Calculations on Fe2Pt3V (P4/mmm, No. 123) with DFT (PBEsol) (remark: without LO-TO splitting) yield a highest Γ-point phonon frequency of 293 cm-1.
With DFT (PBEsol), we obtain for substitutional Br on the O site (BrO) (site 3 of 9) in Cu3Mo2O9 (P-1, No. 2) (1 out of 18) (remark: doubtful: the cells may be in different spin or electronic states, so their differences needn't come from the stated change) a substitution energy of 1.93 eV.